Crystal & Symmetry & Functional & Magnetic moment [μB/atom] \\
\hline
tetragonal La$_{2}$MgSb$_{4}$ & P-4m2 & vdW-DF-cx & 0.00 \\